Simulation summary

Within DFT (PBEsol), Ti2AlGaO6 (R3) is found to have an enthalpy of formation of -2.6 eV per atom.